Task: estimate the DFT-PBEsol result for ordered K1.5Na0.5BaSnO4 [P1].
Answer: ΔH_mix relative to K2BaSnO4 (C2/m) and Na2BaSnO4 (C2/m) 7.878 meV per atom